According to r2SCAN + SOC, V₄Cr₂Ga in R-3m has a magnetocrystalline anisotropy constant of 0.43 MJ/m³ and an E_MCA of 0.042 meV per magnetic atom.
At the r2SCAN + SOC level, Mn₃IrTe₈ in R-3m shows a magnetocrystalline anisotropy constant of 1.19 MJ/m³, an E_MCA of 0.79 meV per magnetic atom, an anisotropy field of 9.4 T, a magnetic hardness parameter of 3.84 and a theoretical maximum energy product of 20 kJ/m³.
According to r2SCAN + SOC, Y₂CoRhB₂N₂ in P-4m2 has a magnetocrystalline anisotropy constant of 0.015 MJ/m³ and an E_MCA of 0.0087 meV per magnetic atom.
At the r2SCAN + SOC level, ZrCoNi in Imma shows a magnetocrystalline anisotropy constant of 0.10 MJ/m³ and an E_MCA of 0.027 meV per magnetic atom.
At the r2SCAN + SOC level, Mg2Sc3CrS8 in R-3m shows a magnetocrystalline anisotropy constant of -0.0041 MJ/m³ and an E_MCA of -0.0075 meV per magnetic atom.
According to r2SCAN + SOC, Y₃Co₂Pt in P4/mmm has a magnetocrystalline anisotropy constant of 0.065 MJ/m³ and an E_MCA of 0.024 meV per magnetic atom.
According to r2SCAN + SOC, VNiRh₂ in P4/mmm has a magnetocrystalline anisotropy constant of 0.033 MJ/m³ and an E_MCA of 0.0026 meV per magnetic atom.
At the r2SCAN + SOC level, ZrNbCo2 in P21/m shows a magnetocrystalline anisotropy constant of 0.24 MJ/m³ and an E_MCA of 0.046 meV per magnetic atom.
According to r2SCAN + SOC, Ni5Ir2Zn in Fmm2 has a magnetocrystalline anisotropy constant of 1.39 MJ/m³, an E_MCA of 0.12 meV per magnetic atom, an anisotropy field of 7.4 T, a magnetic hardness parameter of 2.81 and a theoretical maximum energy product of 44 kJ/m³.
At the r2SCAN + SOC level, CaYNi10 in Pmmm shows a magnetocrystalline anisotropy constant of 0.76 MJ/m³, an E_MCA of 0.076 meV per magnetic atom, an anisotropy field of 6.2 T, a magnetic hardness parameter of 3.20 and a theoretical maximum energy product of 19 kJ/m³.
At the r2SCAN + SOC level, MnCo3 in P4/mmm shows a magnetocrystalline anisotropy constant of 0.056 MJ/m³, an E_MCA of 0.0040 meV per magnetic atom, an anisotropy field of 0.062 T and a theoretical maximum energy product of 109 kJ/m³.
According to r2SCAN + SOC, CoZnAs in P4/nmm has a magnetocrystalline anisotropy constant of -0.33 MJ/m³ and an E_MCA of -0.087 meV per magnetic atom.
According to r2SCAN + SOC, Sc₂Fe₂B₂C in C2/m has a magnetocrystalline anisotropy constant of 0.029 MJ/m³ and an E_MCA of 0.0073 meV per magnetic atom.
According to r2SCAN + SOC, CaMn₆SiO₁₂ in I4₁/acd has a magnetocrystalline anisotropy constant of -0.31 MJ/m³ and an E_MCA of -0.069 meV per magnetic atom.
At the r2SCAN + SOC level, Mn3Fe in Pmm2 shows a magnetocrystalline anisotropy constant of 0.67 MJ/m³ and an E_MCA of 0.058 meV per magnetic atom.
At the r2SCAN + SOC level, MgCrRh₂ in Fm-3m shows a magnetocrystalline anisotropy constant of -0.18 MJ/m³ and an E_MCA of -0.062 meV per magnetic atom.
According to r2SCAN + SOC, Na₄LiVCl₈ in Cmmm has a magnetocrystalline anisotropy constant of 0.0005 MJ/m³ and an E_MCA of 0.0010 meV per magnetic atom.
According to r2SCAN + SOC, Ti₅CrCo₆ in Cmmm has a magnetocrystalline anisotropy constant of 0.015 MJ/m³, an E_MCA of 0.0021 meV per magnetic atom, an anisotropy field of 0.064 T, a magnetic hardness parameter of 0.24 and a theoretical maximum energy product of 26 kJ/m³.
At the r2SCAN + SOC level, Hf6Zr2Fe in P-62m shows a magnetocrystalline anisotropy constant of 0.17 MJ/m³ and an E_MCA of 0.21 meV per magnetic atom.
According to r2SCAN + SOC, Mn3Ni12Zn in P4/mmm has a magnetocrystalline anisotropy constant of -0.066 MJ/m³ and an E_MCA of -0.0052 meV per magnetic atom.
According to r2SCAN + SOC, EuThF₆ in Cmme has a magnetocrystalline anisotropy constant of 0.20 MJ/m³ and an E_MCA of 0.16 meV per magnetic atom.
According to r2SCAN + SOC, VMnCoGe in F-43m has a magnetocrystalline anisotropy constant of -0.25 MJ/m³ and an E_MCA of -0.037 meV per magnetic atom.
At the r2SCAN + SOC level, Ba₃Mn₂S₇ in I4/mmm shows a magnetocrystalline anisotropy constant of -0.31 MJ/m³ and an E_MCA of -0.27 meV per magnetic atom.
According to r2SCAN + SOC, Mo₂Mn₃Ni in P6₃/mmc has a magnetocrystalline anisotropy constant of 0.53 MJ/m³ and an E_MCA of 0.088 meV per magnetic atom.